DFT results

amorphous In-Ga-Zn oxide (In:Ga:Zn = 3:2:1), In atom (bonded to 5 O; to 6 O without the defect; 3.88 Å from the defect) at an O vacancy holding two H (charge +2; as one H on metal and a hydroxyl; the missing O was bonded to 1 In, 1 Ga and 1 Zn; nearest metals Zn at 1.9 Å, Ga at 1.9 Å, In at 2.3 Å, Ga at 3.3 Å and In at 3.7 Å)
functional: r2SCAN
remark: such values missed their lab check, which had only other elements; a learned potential made the glass
¹¹⁵In NMR quadrupolar coupling parameter C_Q: -157 MHz
electric field gradient asymmetry parameter: 0.88

amorphous In-Zn mixed oxide with a molar In-to-Zn ratio of 2:1, In atom (bonded to 5 O at 2.06 to 2.22 Å), pristine structure from quench run 8
functional: LAK on r²SCAN geometries
remark: such values missed their lab check, which had only other elements; a learned potential made the glass
¹¹⁵In NMR quadrupolar coupling parameter C_Q: 226 MHz